DFT results

DFT (r2SCAN) run on C40 tungsten disilicide finished: cell parameter a = 4.581 Å, lattice constant c = 6.612 Å, mass per unit volume = 9.949 g/cm3, mean nearest-neighbour distance = 2.564 Å, mean Si–neighbor distance (10 nearest neighbors) = 2.614 Å; vs lab value: a = 4.614, c = 6.414 Å (hexagonal), density = 10.12 g/cm³ (CrSi2 type (C40), X-ray density)
DFT (PBEsol) run on PdSn₆Bi₂ [P31m, No. 157], neutral Bi self-interstitial (Biᵢ), 27-atom simulation cell finished: DOS within ~0.4 eV of E_F = 0.479 states/eV per atom
DFT (PBEsol) run on Hf₂CN [I4₁/amd, No. 141], (001) surface plane, 9.1 Å thick (remark: doubtful) finished: E_vac − E_F = 2.99 eV
DFT (PBEsol) run on RuRh₂Co [R3̄m, No. 166] finished: min. optical phonon freq. at Γ (imag. as negative) = 100.4 cm-1